Calculated properties

Formula	Space group	System	Functional	Result
NiAs-type IrSn	P63/mmc	at 6 GPa	r²SCAN	density of electronic states g(E) within roughly 0.2 eV on either side of the Fermi level 0.356 states/eV per atom; mean carrier speed at the Fermi energy 8.519 10⁵ m/s
TaSn2S2Se4	Cm	-	GGA-PBEsol	density of electronic states g(E) within roughly 0.2 eV on either side of the Fermi level 0.207 states/eV per atom